Computed values

## barium titanium iridium oxide (Ba$_{3}$TiIrO$_{7}$) (space group Cmcm)
r2SCAN meta-GGA results
remark: the magnetic order is undecided
magnetic moment per atom: 0.08 Bohr magnetons per atom

## BaPd(SeO$_{3}$)$_{2}$ (space group C2/c)
r2SCAN meta-GGA results
magnetic moment per atom: 0.00 Bohr magnetons per atom

## cesium terbium sulfide (CsTbS$_{2}$) (space group P6$_{3}$/mmc)
r²SCAN+rVV10 results
remark: 4f moments left out
magnetic moment per atom: 0.00 Bohr magnetons per atom

## rubidium iron chloride (Rb$_{3}$FeCl$_{5}$) (space group I422)
r²SCAN+U+rVV10 results
remark: the magnetic order is undecided
magnetic moment per atom: 0.00 Bohr magnetons per atom

## ZrPd$_{6}$Bi intermetallic (space group P4/mmm)
r2SCAN meta-GGA results
magnetic moment per atom: 0.00 Bohr magnetons per atom

## tin sulfide (SnS) (space group P2$_{1}$/m)
r²SCAN+rVV10 results
magnetic moment per atom: 0.00 Bohr magnetons per atom

## In$_{7}$Sb$_{24}$AsS$_{48}$ (space group Cm)
r²SCAN+rVV10 results
magnetic moment per atom: 0.00 Bohr magnetons per atom

## hafnium molybdenum germanide (HfMoGe) (space group Pnma)
r2SCAN meta-GGA results
magnetic moment per atom: 0.00 Bohr magnetons per atom

## ZrGeTe4 (space group Cmc21)
vdW-DF3-opt2 results
magnetic moment per atom: 0.00 Bohr magnetons per atom

## Ag$_{2}$PbSeS$_{2}$ (space group Cmc2$_{1}$)
r²SCAN+rVV10 results
magnetic moment per atom: 0.00 Bohr magnetons per atom

## Mn$_{2}$Sn intermetallic (space group C2/m)
r2SCAN meta-GGA results
magnetic moment per atom: 0.00 Bohr magnetons per atom
measured: Mn2Sn (P63/mmc): saturation moment per atom 0.9 μB

## lithium tin selenide (LiSnSe$_{2}$) (space group R-3m)
HSE06 hybrid DFT results
magnetic moment per atom: 0.00 Bohr magnetons per atom

## MgPtIn intermetallic (space group Pnma)
r2SCAN meta-GGA results
magnetic moment per atom: 0.00 Bohr magnetons per atom

## Ca$_{3}$CuAg intermetallic (space group P2$_{1}$/m)
r²SCAN+rVV10 results
magnetic moment per atom: 0.00 Bohr magnetons per atom

## tantalum tungsten nitride (TaWN$_{2}$) (space group P-6m2)
r2SCAN meta-GGA results
magnetic moment per atom: 0.00 Bohr magnetons per atom

## Mg$_{8}$Ga$_{16}$Te$_{16}$Se$_{15}$S (space group P1)
HSEsol results
magnetic moment per atom: 0.00 Bohr magnetons per atom

## Ga2Te3 (space group Cc)
r²SCAN+rVV10 results
magnetic moment per atom: 0.00 Bohr magnetons per atom

## olivine-type NaErGeO$_{4}$
r2SCAN meta-GGA results
remark: 4f moments left out
magnetic moment per atom: 0.00 Bohr magnetons per atom

## Ca$_{2}$Pd$_{3}$Al intermetallic (space group R-3m)
r2SCAN meta-GGA results
magnetic moment per atom: 0.00 Bohr magnetons per atom

## NiGa$_{3}$(NO$_{2}$)$_{4}$(NO$_{3}$)$_{16}$ (space group P1)
r²SCAN+rVV10 results
remark: the magnetic order is undecided
magnetic moment per atom: 0.04 Bohr magnetons per atom

## CaMg$_{17}$Zn$_{18}$Se$_{18}$S$_{18}$ (space group P3m1)
r²SCANh results
magnetic moment per atom: 0.00 Bohr magnetons per atom

## terbium scandium silicide (Tb$_{2}$Sc$_{3}$Si$_{4}$) (space group P2$_{1}$/c)
r2SCAN meta-GGA results
remark: 4f moments left out
magnetic moment per atom: 0.00 Bohr magnetons per atom

## Mg2TeO5 (space group Cmcm)
HSE06 hybrid DFT results
magnetic moment per atom: 0.00 Bohr magnetons per atom

## Cu$_{16}$Zn$_{8}$Sn$_{7}$WS$_{32}$ (space group I-4)
r2SCAN meta-GGA results
remark: the magnetic order is undecided
magnetic moment per atom: 0.03 Bohr magnetons per atom